Q: What does r2SCAN + SOC give for holes in Bi2Te3 (C2/m) (remark: The undoped crystal's own electrons and holes change the coefficient by 10 μV/K or more up to 10¹⁹ per cm³ at 300 K, up to 10²⁰ at 600 K and up to 10²⁰ at 900 K, and the second set's often at heavier doping and lower temperature too. Those values, of which some even have their sign reversed, hang on the gap, and on giving electrons and holes the same relaxation time. r2SCAN usually makes a gap too narrow. HSE06 gives these bands a gap of 0.13 eV)?
A: The thermopower S with 1e+18 carriers/cm³ at room temperature is -25 μV K⁻¹, the thermopower S with 1e+19 carriers/cm³ at room temperature is 175 μV K⁻¹, the thermopower S with 1e+20 carriers/cm³ at room temperature is 144 μV K⁻¹ and the thermopower S with 1e+21 carriers/cm³ at room temperature is 42 μV K⁻¹.

Q: What does HSE06 + SOC give for holes in TlPbI3 (Cmcm)?
A: The thermopower S with 1e+18 carriers/cm³ at room temperature is 543 μV K⁻¹, the thermopower S with 1e+19 carriers/cm³ at room temperature is 350 μV K⁻¹, the thermopower S with 1e+20 carriers/cm³ at room temperature is 180 μV K⁻¹ and the thermopower S with 1e+21 carriers/cm³ at room temperature is 49 μV K⁻¹.

Task: estimate the r2SCAN + SOC result for holes in Ag₅Cl₂PS₄ (Amm2).
Answer: thermopower S with 1e+18 carriers/cm³ at room temperature 647 μV K⁻¹, thermopower S with 1e+19 carriers/cm³ at room temperature 449 μV K⁻¹, thermopower S with 1e+20 carriers/cm³ at room temperature 253 μV K⁻¹ and thermopower S with 1e+21 carriers/cm³ at room temperature 82 μV K⁻¹

Task: estimate the HSE06 + SOC result for holes in zirconium monobromide (ZrBr) (R3̄m).
Answer: thermopower S with 1e+18 carriers/cm³ at room temperature 64 μV K⁻¹, thermopower S with 1e+19 carriers/cm³ at room temperature 135 μV K⁻¹, thermopower S with 1e+20 carriers/cm³ at room temperature 146 μV K⁻¹ and thermopower S with 1e+21 carriers/cm³ at room temperature 14 μV K⁻¹

Q: What does r2SCAN + SOC give for electrons in As₄Ba₂CaGa₂ (C2/m) (remark: The undoped crystal's own electrons and holes change the coefficient by 10 μV/K or more up to 10¹⁸ per cm³ at 300 K, up to 10¹⁹ at 600 K and up to 10²⁰ at 900 K, and the second set's often at heavier doping and lower temperature too. Those values hang on the gap, and on giving electrons and holes the same relaxation time. r2SCAN usually makes a gap too narrow. HSE06 gives these bands a gap of 0.52 eV)?
A: The thermopower S with 1e+18 carriers/cm³ at room temperature is -358 μV K⁻¹, the thermopower S with 1e+19 carriers/cm³ at room temperature is -226 μV K⁻¹, the thermopower S with 1e+20 carriers/cm³ at room temperature is -107 μV K⁻¹ and the thermopower S with 1e+21 carriers/cm³ at room temperature is -12 μV K⁻¹.

Q: What does r2SCAN + SOC give for electrons in Sb3AsS6 (Pmc21) (remark: The undoped crystal's own electrons and holes change the coefficient by 10 μV/K or more up to 10¹⁸ per cm³ at 900 K, and the second set's often at heavier doping and lower temperature too. Those values hang on the gap, and on giving electrons and holes the same relaxation time. r2SCAN usually makes a gap too narrow. HSE06 gives these bands a gap of 1.42 eV)?
A: The thermopower S with 1e+18 carriers/cm³ at room temperature is -444 μV K⁻¹, the thermopower S with 1e+19 carriers/cm³ at room temperature is -250 μV K⁻¹, the thermopower S with 1e+20 carriers/cm³ at room temperature is -91 μV K⁻¹ and the thermopower S with 1e+21 carriers/cm³ at room temperature is -26 μV K⁻¹.

Q: What does HSE06 + SOC give for electrons in Ge₂MgO₇Sr₂ (P4̄2₁m)?
A: The thermopower S with 1e+18 carriers/cm³ at room temperature is -382 μV K⁻¹, the thermopower S with 1e+19 carriers/cm³ at room temperature is -193 μV K⁻¹ and the thermopower S with 1e+20 carriers/cm³ at room temperature is -58 μV K⁻¹.

Task: estimate the HSE06 + SOC result for electrons in potassium orthosilicate (K₄SiO₄) (P2₁/c).
Answer: thermopower S with 1e+18 carriers/cm³ at room temperature -402 μV K⁻¹, thermopower S with 1e+19 carriers/cm³ at room temperature -211 μV K⁻¹ and thermopower S with 1e+20 carriers/cm³ at room temperature -68 μV K⁻¹